Simulation summary

| Crystal | Symmetry | Theory | Cell volume per atom [Å^3/atom] |
|---|---|---|---|
| LaAgMgSe$_{3}$ | #7 | r2SCAN | 25 |